crystal  method  remark  BDE at 0 K [eV]
vapor-phase elimination of atomic Br from SnBr4 to give SnBr3  ωB97M-V//ωB97X-D3(BJ)  not checked against measurements  2.88
the gas-phase dissociation SbOCl3 → SbOCl2 + Cl  B2GP-PLYP-D3(BJ)//ωB97X-D3(BJ)  not checked against measurements  2.75
the gas-phase dissociation AuMe(CO) → AuMe + CO  CCSD(T)//ωB97X-D3(BJ)  not checked against measurements  1.36
gas-phase dissociation SnH2(NMe2) → SnH2 + NMe2  r2SCAN-D4//ωB97X-D3(BJ)  not checked against measurements  1.62